Computed values

We ran r2SCAN on the complex formed by lithium at an interstitial site and phosphorus at the nitrogen position (Li(i)–P(N)) in wurtzite gallium(III) nitride [P63mc] (net charge +1 e) (remark: such values missed their lab check) and found that its initial-state N 1s binding-energy shift from the perfect crystal (mean over 2 atoms 2.4 Å from the defect's centre) is 0.61 eV, its initial-state N 1s binding-energy shift from the perfect crystal (mean over 2 atoms 2.7 Å from the defect's centre) is 0.53 eV, its initial-state N 1s binding-energy shift from the perfect crystal (one atom 3.2 Å from the defect's centre) is 0.63 eV and its initial-state N 1s binding-energy shift from the perfect crystal (one atom 3.9 Å from the defect's centre) is 0.28 eV.